First-principles data

Within RPBE, Cu diffusion along the coincidence interface of Ru(0001) with β-Si3N4(0001) (matched at 25:3 surface cells, rotated by 30°, Si3N4 strained by 2.6% and 2.6%) (remark: the same calculation in r2SCAN missed its lab check; an idealized interface) is found to have an energy of the substitutional Cu above the most stable state of Cu there of 0.00 eV, an energy of the pair of substitutional Cu and a vacancy on Ru sites above the most stable state of Cu there of 0.89 eV and an energy of the Cu interstitial or interstitialcy above the most stable state of Cu there of 1.01 eV.
GB diffusion of Cu in the Σ5 (310)[001] symmetric tilt GB of fcc Al was studied in r2SCAN (remark: this method missed its lab check), where its energy of the substitutional Cu above the most stable state of Cu there equals 0.11 eV, its energy of the pair of substitutional Cu and a vacancy on Al sites above the most stable state of Cu there equals 0.52 eV and its energy of the Cu interstitial or interstitialcy above the most stable state of Cu there equals 0.00 eV.